Computed values

formula, space group, system, method, remark, result
hexagonal InN, -, "N-site F, charge +2, no free-carrier scattering, averaged over directions", HSE06 (partly with r2SCAN force constants) + T-matrix and Boltzmann transport, the same calculation in r2SCAN missed its lab check on dopants that give free carriers; the defect's scattering is probably a little low, "κ_L at 300 K with 1 × 10¹⁷ defects/cm³ 132 W/mK; κ_ph (T = 300 K, n_def = 1 × 10¹⁸ cm⁻³) 129 W/mK; phononic thermal conductivity at 300 K with 1 × 10¹⁹ defects per cubic centimetre 107 W/mK; k_ph (300 K, defect conc. 1e20 cm⁻³) 57.2 W/mK; phonon heat conductivity for 1 × 10²¹ defects per cubic centimeter at 300 K 23.8 W/mK"
Si(110) with adsorbed H covering the rest of the surface, -, "band of the bend of GeH bonded to Si (one mode per cell) at the reacting site after the step GeH3* → GeH* + H2(g) (at two bonded surface atoms (Si-GeH3 and Si-H)), 1.3 nm² cell", GGA-PBEsol, the product may have lower forms, band position (harmonic approximation) 507 cm⁻¹
gaseous SiMe3(StBu), -, name: (tert-butanethiolato)trimethylsilane, ωB97M-V//ωB97X-D3(BJ), not checked against measurements; spin-contaminated, "VDE (fragmented anion, loosely held together) 3.06 eV"
hydroxylated m-ZrO2(-111) with 4.5 × 10¹⁴ bridging OH/cm², -, "MoCl5 adsorbed on a full inhibitor layer of acetic acid (bound by AcOH + OH* → C2H3O2* + H2O; 4.5 per nm²), 1.33 nm² cell, gas at 10 Pa", transition-state theory on r2SCAN+rVV10, not checked against measurements; with estimated vibrations, "log10 θ_eq of the intact molecule at 400 °C, neglecting reactions -8.3"
bare Cu(111) slab, -, "Si atom (bonded to 3 C and Cl) of intact adsorbed SiMe3Cl, coverage 1.14 per nm²", r2SCAN ΔSCF on r2SCAN+rVV10 geometries, not checked against measurements, "initial-state part of the Si 2p3/2 shift (relative to Si bonded to 3 C and Cl in gaseous SiMe3Cl, after adding the adsorbate-free surface's work function) 1.09 eV"
gaseous Rh(NH2)(chd), -, "name: amido(1,3-cyclohexadiene)rhodium", binary-encounter-Bethe (BEB) theory on Hartree-Fock orbitals with an ωB97M-V threshold, not checked against measurements; Hartree-Fock's electronic state may differ from DFT's, total electron ionization (EI) cross-section maximum 22.2 Å²; electron energy at the ionization cross section maximum 76 eV
interstitial H near the interface of monoclinic ZrO2(001) on amorphous SiO2, -, "0.9 Å into the amorphous SiO2 from interface 1, bonded to 1 O at charge +1, bonded to 1 Si at charge -1", TASK, one site in one model; shallow levels aren't counted; includes a wider rearrangement of the stack; its depth differs with its charge, lowest-energy charge state with the Fermi level at the valence-band maximum of monoclinic ZrO2 1 e; stable charge state for a Fermi level at the conduction band bottom of monoclinic ZrO2 -1 e
monoclinic HfO2, -, "Hf-site Si, net spin 1 μB at charge +1 and 0 μB at charge 0", HISS + one-dimensional multiphonon theory with HSE06 coupling, "the host also self-traps holes; near or past the s-wave limit, so it only shows fast capture; such values missed their lab check badly, and real capture can be far faster", "hole capture cross-section σ_p at 300 K via direct multiphonon emission, defect charge q = 0 before capture 1.2e-14 cm²"
InGaZnO4, "P2/m, #10", "Zn antisite on the Ga site next to an O vacancy defect, Ga and Zn ordered in rows, charge -1, on the O site with 2 Ga at 1.88 to 2.15 Å and 2 Zn at 1.97 Å, atom: Ga with 5 O at 1.86 to 2.20 Å, 3.3 Å from the defect", HSE06 ΔSCF on r2SCAN geometries, "such values missed their lab check, which had only other elements", Ga 2p core-level shift relative to the perfect crystal -0.51 eV
pristine Cu(111) compared to a-HfO2 with a surface OH density of 6.7 per nm², -, "initial uptake of tetrakis(tert-butoxo)hafnium after the inhibitor 3-hexyne (100 Pa; a full layer wherever it stays), precursor at 10 Pa", transition-state theory on optB88-vdW//r2SCAN+rVV10 (no better than guessing on published processes), "r2SCAN+rVV10 missed its lab check on sticking probabilities; first steps on ideal surfaces, not a film's selectivity; one patch of a glass that a learned potential made; the limits are for a further step that takes 1 s or no time; this approach missed its lab check on selectivity; uptake on Cu(111) is rough", "lower bound on log10(r_uptake on Cu(111) / r_uptake on HfO2) at 250 °C -4.0; lower bound on log10(r_uptake on Cu(111) / r_uptake on HfO2) at 350 °C -6.5; upper bound of log_10(r_Cu(111)/r_HfO2), r = uptake rate, at 250 °C -1.0; upper bound of log_10(r_Cu(111)/r_HfO2), r = uptake rate, at 350 °C -2.1"
gaseous HOCl⁺, -, "doublet, cation of: hypochlorous acid", ωB97X-D3(BJ), -, O–H distance 0.991 Å; O–Cl distance 1.561 Å; Cl–O–H valence angle 110 degrees
gaseous GaMe2(NEtMe)⁺, -, "doublet, cation of: (ethylmethylamido)dimethylgallium", ωB97X-D3(BJ), -, r(Ga-C) (center to ligand) 1.933 Å; Ga–N distance 2.026 Å; θ_C-Ga-C 144 degrees; C–Ga–N valence angle 108 degrees
elementary step CH3C(CH2)(CH3)NH2* + * → CH3C(CH)(CH3)NH2* + H* on Ir(111), -, -, r2SCAN+rVV10//rev-vdW-DF2, the same calculation in rev-vdW-DF2 missed its lab check, activation energy from the adsorbed reactant 0.31 eV
Ru, P63/mmc, Zr on Ru's site, r²SCAN, -, relaxation volume in a 216-site supercell 7.2 Å³; shortest defect–Ru distance 2.71 Å; Bader charge of the Zr defect atom 1.57 e
"F-modified alpha-Al2O3(0001) carrying 15.3 bridging F per nm², after each of 1.5 O per nm² was replaced by 2 F", -, 1.37 nm² cell, RPBE//r2SCAN+rVV10, "a rebuilt layer, which a real surface needn't reach", "shift of the vacuum level from the unmodified surface, relative to the potential deep in the slab 0.94 eV"
gas-phase dissociative electron attachment e⁻ + MoO2(acac)2 → MoO2(acac)⁻ + acac, -, acac: acetylacetonato, B2GP-PLYP-D3(BJ)//ωB97X-D3(BJ), not checked against measurements; a ground state's spin is unsure, thermodynamic energy threshold E_thr at 0 K 2.34 eV
bimolecular gas-phase addition step NH3 + CrO2Cl2 → CrO(NH2)(OH)Cl2, -, -, r2SCAN-D4//ωB97X-D3(BJ), not checked against measurements, "enthalpy of activation at 298 K (singlet pathway, from separated reactants) 118.1 kJ mol⁻¹"
"O-terminated TiN(111) (1 ML of O on the sites of the next N layer, with H on one third of the O atoms)", -, "C atom (in C4H8O; bonded to 3 H and C) of reacted butanal (turned into C4H9O2 (with OH from the slab, on Ti)), coverage 1.08 per nm²", r2SCAN+rVV10, an idealized termination; other products may be lower, d_C-H 1.09 Å; r(C-C) 1.52 Å; Δz above the uppermost heavy atom of the adsorbate-free surface 3.2 Å
outward diffusion of O at the Si-terminated tetragonal WSi2(112) surface, -, "the most weakly bound atom of an adsorbed layer of 4.8 O atoms/nm² (4 per cell), with the others left on the surface, from its most stable site 2.15 to 4.3 Å deep to that up to 2.15 Å deep", rev-vdW-DF2, not checked against measurements; a lower route may have been missed, pre-exponential factor k_0 of the rate coefficient at 300 °C 8.7e+12 s⁻¹
4H-SiC, "P6_3mc, #186", "C-site B next to C-site F, 4H polytype, charge +1, spin 1/2, on the quasi-cubic site of C and the quasi-cubic site of C, about C1 symmetry, nucleus: Si with 4 C at 1.87 to 1.90 Å, 3.12 Å from the atom with the most spin", HSE, this charge is never the stable one; the isotropic part lacks core polarization, smallest-magnitude principal value of the ²⁹Si hyperfine tensor -91.7 MHz; intermediate-magnitude principal value of the ²⁹Si hyperfine tensor -91.9 MHz; largest-magnitude principal value of the ²⁹Si hyperfine tensor -95.3 MHz
Al(C2H5)(EtCp) adsorbed on Al-terminated RuAl(100), -, -, optB88-vdW//rev-vdW-DF2, the same calculation in rev-vdW-DF2 missed its lab check, "ΔE_f (vs. Al(s), CH4(g), H2(g)) 7.02 eV"
cubic zinc-blende GaN with 16.7% of the cations substituted by Lu, -, "stress-free, one quasi-random Ga40Lu8N48 cell", r²SCAN, not checked against measurements, relative energy with respect to the wurtzite phase 39.5 meV per formula unit
"In-Ga-Zn oxide (amorphous, 3:1:1 metal atomic ratio)", -, "O atom (bonded to 2 In and 1 Ga; 2.87 Å from the defect) at an O vacancy (charge 0; the missing O was bonded to 1 In and 2 Ga; nearest metals Ga at 1.6 Å, In at 1.7 Å, Ga at 2.4 Å, Zn at 2.6 Å and In at 3.4 Å)", LAK on r2SCAN geometries, such values missed their lab check; a learned potential made the glass, ¹⁷O NMR quadrupolar coupling parameter C_Q 4.13 MHz
face-centered cubic Pt, -, "Zr–vacancy pair, in the lowest form on its migration path", GGA-PBEsol, a rival form or path lies close; this method missed its lab check, "lowest eigenvalue of the elastic dipole tensor (positive for lattice expansion) -5.1 eV; intermediate eigenvalue of the elastic dipole tensor (positive for lattice expansion) -4.8 eV; P_1 (elastic dipole principal values ordered P_1 ≥ P_2 ≥ P_3, positive for dilatation of the crystal) -4.8 eV"
clean Ge(100)-p(2×2) surface with asymmetric dimers, -, "surface Ge atom (bonded to H and 3 Ge; 0.7 Å below the adsorbate-free surface's top heavy atom) beside reacted B2H6 (rearranged), coverage 0.78 per nm²", r2SCAN on r2SCAN+rVV10 geometries, other products may be lower, "Ge Bader charge (ground state) 0.21 e; Bader charge on core-ionised Ge, counting the hole's positive charge -0.02 e"
amorphous SiO2 with 4.1 OH per nm², -, "reaction OH* + MeSO3H → O3SMe* + H2O (surface group's replacement), 1.45 nm² cell", r2SCAN+rVV10, not checked against measurements; one patch of a glass that a learned potential made, E_a from the adsorbed state 0.87 eV; TS energy vs. separated reactants -0.26 eV; reverse barrier from the adsorbed products 0.71 eV
Sc-for-Al and O-for-N co-substitution pair at the (21-30) 180° domain wall of wurtzite-structure AlN, -, "an IDB* with a kink every 2½ cells, whose step moves those kinks, charge +1, defect at (0.333, 0.667, 0) and (-0.333, 0.333, 0) of the non-polar parent's cell, one defect per 123 Å² of wall", PBEsol on r2SCAN+rVV10 geometries, not checked against measurements, "ΔE‡ for motion of the undefected domain wall, same area of wall 1.397 eV"
aqueous-phase [Ni(C2H3N)(H2O)5]2+, -, "octahedral, triplet, ligand bound by 1 N; ligand, in any protonation state: acetonitrile", ωB97M-V/SMD//B3LYP-D4 with no outer waters, -, Ni-N(ligand) bond order (Wiberg) 0.22; lowest Ni–H2O bond order (Wiberg) 0.16; largest Ni–O(water) Wiberg bond index 0.17
"one Cu atom on free-standing monolayer 1H-WS2 with two S vacancies, one in each face and as close as they can be", -, -, rev-vdW-DF2 on r2SCAN+rVV10 geometries, the same calculation in r2SCAN+rVV10 missed its lab check, "adsorption energy at the most stable site, relative to the isolated atom (positive = bound) 2.50 eV; transition-state energy relative to the isolated atom, for passage through the sheet 1.03 eV; ΔE at the most stable site, relative to an adatom on the defect-free sheet -1.40 eV; transition-state energy of through-layer migration, adatom on the pristine layer as reference 2.14 eV"
the gas-phase ligand exchange CuI + AlCl3 → CuCl + AlCl2I, -, -, PW6B95-D3(BJ)//ωB97X-D3(BJ), not checked against measurements, 298 K reaction enthalpy 55.8 kJ mol⁻¹
Ru2Al3, "I4/mmm, #139", Ru-site Mg, r2SCAN + defect scattering theory, not checked against measurements, "orientationally averaged specific residual resistivity (dilute limit) 31.8 μΩ cm per at.%; Δρ_0,a/c in the dilute limit 20.8 μΩ cm per at.%; out-of-plane (c-axis) residual resistivity per at.%, dilute limit 53.8 μΩ cm per at.%"
gas-phase reaction Li(dmap) → Li + dmap, -, dmap: 1-dimethylamino-2-propoxo, r2SCAN-D4//PBE0-D3(BJ), not checked against measurements, DH_298 (bond dissociation enthalpy) 371.7 kJ mol⁻¹